Fe in Fm3̄m, (001)-oriented surface, t_film = 18.7 Å / GGA-PBE (remark: doubtful) / work function: 4.92 eV; vs measured: Fe (Im-3m): work function = 4.4 eV ((001) face, approximate value)
Nb₅C₂N₃ in Cm / r2SCAN meta-GGA / DOS within ~0.4 eV of E_F: 0.430 states/eV per atom
SnSi3C4 in P-43m, Al substituting for Sn, 1 in 4 / DFT-LDA (remark: doubtful: it includes the strain energy of another functional's geometry) / substitution energy E_sub: -1.05 eV
InSn in C2/m / GGA-PBEsol / volume per atom: 25.8 Å³/atom
Ti₂HfCN₂ in Imm2, Mo substitutional on Ti (site 2 of 2), sublattice concentration 1/10 / GGA-PBEsol / DOS within ~0.4 eV of E_F: 0.334 states/eV per atom
wurtzite AlN in P6₃mc, C substitutional on N, 2.78% C-doped / GGA-PBEsol / total spin magnetic moment of the cell: 1 Bohr magnetons / maximum spin magnetic moment on a single atom: 0.321 Bohr magnetons
Cu2Sb-type MnAlGe, (100)-oriented surface, t_film = 9.6 Å / GGA-PBE / work function: 4.55 eV
TaWMoP3 in P3m1, (11-20) surface, 6.5 Å film / r2SCAN meta-GGA / DOS within ~0.2 eV of E_F: 0.823 states/eV per atom
IrPdGe in P4/nmm, (100)-oriented surface, t_film = 5.7 Å / RPBE / DOS within ~0.2 eV of E_F: 0.742 states/eV per atom
anti-rutile Ti₂N, (001)-oriented surface, t_film = 7.6 Å / GGA-PBE / DOS within ~0.2 eV of E_F: 0.974 states/eV per atom
ordered SnS₁.₅Se₀.₅ in C2/m, freestanding sheet, 1L / PBE+D3(BJ) / cleavage energy: 0.33 J m⁻²
L11 NiCu, (112̄0)-oriented surface, t_film = 6.2 Å / GGA-PBEsol / work function: 4.60 eV